## RuRh2Co2Al5 in Cm, (010) surface, 8.2 Å film
GAM results
work function: 4.7 eV

## Al2Te2ClI in Cm, neutral Te vacancy (site 2 of 2), supercell size: 36 atoms, reference: pure elements
LDA results
remark: doubtful: it includes the strain energy of another functional's geometry
defect formation energy: 2.5 eV

## monoclinic La$_{2}$NSeF in C2/m
r2SCAN results
volume: 22 Å³/atom

## hexagonal Ti$_{5}$Ge$_{3}$O in P6$_{3}$/mcm, substitutional vanadium on the Ti site (8-fold site), substituted fraction x = 1/20
r2SCAN results
density of states within about 0.4 eV of the Fermi level: 0.523 states/eV per atom

## monoclinic Ge$_{2}$Sb$_{2}$Se$_{5}$ in Cm
LDA results
volume: 25 Å³/atom

## NbW3Mo8 in Cmmm, (010) surface, 14.1 Å film
HSE06 results
calculated band gap: 0.0 eV

## monoclinic ordered Hf$_{0.2}$Zr$_{0.8}$Se$_{2}$ in C2/m, neutral Se vacancy (VSe) (site 1 of 5), 30-atom supercell
rVV10 results
remark: doubtful
net spin moment of the cell: 0.374 μB
largest spin moment on one atom: 0.045 μB

## tetragonal TiPt$_{9}$Cu$_{2}$ in P4/mmm, neutral Cu vacancy (VCu), 48-atom supercell
r2SCAN results
mean outward shift of the defect site's first shell of neighbours: -0.024 Å
largest shift of a host atom: 0.038 Å

## orthorhombic ordered In$_{0.875}$Ga$_{0.125}$P in Fmm2, neutral P-on-In antisite defect (PIn) (site 1 of 3), 32 atoms per supercell, pure elements as reference
HSE06 results
defect formation energy: 2.9 eV

## tetragonal Sr$_{8}$Ca in I4/mmm
PBEsol results
density of states within about 0.2 eV of the Fermi level: 1.232 states/eV per atom
shear modulus (Hill average): 6.47 GPa
Young's modulus (Hill average): 16.63 GPa
elastic constant C11: 25.85 GPa
elastic constant C12: 1.55 GPa
elastic constant C13: 11.12 GPa

## tetragonal AgCuHgSiSe$_{4}$ in I-4, substitutional Ga on the Hg site (GaHg), substituted fraction x = 1/4
HSE06 results
calculated widest gap near the Fermi level: 0.252 eV
calculated gap between filled and empty levels: 0.000 eV

## hexagonal Ni$_{2}$SnSb(11-20) in P-6m2, 3.9 Å thick film
PBEsol results
work function: 4.5 eV

## monoclinic SiC$_{3}$N$_{4}$ in Pm
RPA@r²SCAN results
energy of mixing from CN and SiN in the Pnnm structure: 237.6 meV/atom

## Pt3PdCo2Si6 in Pmm2
HISS results
volume: 13 Å³/atom

## CeSbTe in P4/nmm, (001) surface, 9.0 Å film
PBEsol+SOC results
net moment: 0.2 μB/atom

## triclinic Mg$_{2}$Hg$_{3}$Zn$_{2}$SbTe$_{6}$ in P1, near configuration
HSE06 results
remark: doubtful: the cells may differ in a second way, such as a distortion that only some of them made, so their differences needn't come from the stated change
calculated widest gap near the Fermi level: 0.802 eV

## cubic Se(111) in Pm-3m, 6.4 Å thick film
LDA results
density of states within about 0.2 eV of the Fermi level: 0.755 states/eV per atom

## orthorhombic HfMoGe(001) in Pnma, 12.4 Å thick film
BEEF-vdW results
work function: 4.5 eV

## Na$_{3}$Ba$_{3}$AsSb$_{2}$, (10-10) thin film, roughly 7 angstroms thick, using the ordered phase's crystallographic axes
PBEsol results
lattice constant a: 4.932 Å
lattice constant b: 8.317 Å
mean distance to the nearest neighbour: 3.203 Å
height between the outermost atoms: 5.717 Å

## MgCd4Zn3O8 in P3m1, neutral Zn-on-Cd antisite (site 2 of 4), 48-atom cell, from the pure elements
MS0 results
remark: doubtful: it includes the strain energy of another functional's geometry
defect formation energy: -1.2 eV

## cubic AgSnBi in F-43m, substitutional Au on the Ag site (AuAg), Au doping level: 12.5%
r2SCAN results
lattice constant a: 6.903 Å
mean distance from the doped site to its 8 nearest neighbours: 2.974 Å
change in volume per atom: -0.061 %

## tetragonal Ba$_{2}$Ag$_{3}$In$_{4}$Ga in P-4m2, neutral Ag vacancy (VAg) (4-fold site), 30 atoms per supercell, pure elements as reference
HSE06 results
remark: doubtful: it includes the strain energy of another functional's geometry
defect formation energy: 0.4 eV

## monoclinic Mo$_{3}$S$_{2}$Se$_{3}$Te in Cm, freestanding sheet, number of layers: 2
HSE06+D3(BJ) results
remark: doubtful
ionization energy: 4.5 eV

## ScHfCo2 in P4/mmm, neutral Hf-on-Co antisite, 32-atom cell, from the pure elements
MACE-MPA-0 (machine-learned potential) results
defect formation energy: 2.5 eV